Computed values

- Ca₃IrC₃N₃ (P6₃/m), (10-10)-oriented surface, terminated by N over Ca, from the bulk band edges: HSE06 hybrid DFT electron affinity (EA) 2.04 eV